DFT results

orthorhombic BaPdRhCd (Pmn21, no. 31) by HSE06 hybrid DFT (remark: doubtful: it includes the strain energy of another functional's geometry) => excess enthalpy over a mechanical mixture of Pmmn BaPd2Cd and Pmmn BaRh2Cd 36.09 meV atom⁻¹